Calculated properties

Zn3Se2Te (space group Imm2, No. 44) by OFR2 => electron effective mass 0.11 m_0
InBNP (space group R3m, No. 160) by HSE06 hybrid DFT => electron effective mass 0.21 m_0
K5RbAu4BrCl (space group Imm2, No. 44) by DFT (PBEsol) (remark: doubtful: the gap is so narrow that the bands may be inverted) => electron effective mass 0.30 m_0
Ag3TlBi2O6 (space group C2/m, No. 12) by r2SCAN+D4 => electron effective mass 0.73 m_0
BaCaAs2 (space group P-6m2, No. 187) by r2SCAN meta-GGA (remark: doubtful: the gap is so narrow that the bands may be inverted) => electron effective mass 0.23 m_0
KNa3C4N4 (space group Fmm2, No. 42) by DFT (PBEsol) (remark: doubtful) => electron effective mass 2.10 m_0
Tl2PdCl3Br (space group Amm2, No. 38) by r2SCAN meta-GGA => electron effective mass 0.86 m_0
Ba2CrSbSO5 (space group I4mm) by HSE06 hybrid DFT => electron effective mass 0.43 m_0
Mg2HgZn5Se8 (space group P3m1) by SG4 => electron effective mass 0.09 m_0
Al5Bi3Se3 (space group Pmm2) by HLE16 => electron effective mass 0.09 m_0
BaLuO6Cl (space group P312, No. 149) by TASK => electron effective mass 0.96 m_0
Zr4PdPt3Ge4 (space group P-43m, No. 215) by AM05 => electron effective mass 0.93 m_0
Pb7CdTe8 (space group Pmmm, No. 47) by r2SCAN meta-GGA => electron effective mass 0.21 m_0
SrZrAsPO8 (space group Cm) by DFT (PBEsol) (remark: doubtful) => electron effective mass 1.32 m_0
Sc2BiAsO6 (space group R3m, No. 160) by r2SCAN+D3(BJ) => electron effective mass 0.68 m_0
Cu2InGaTe4 (space group I-42m, No. 121) by r2SCAN meta-GGA (remark: doubtful: the gap is so narrow that the bands may be inverted) => electron effective mass 0.16 m_0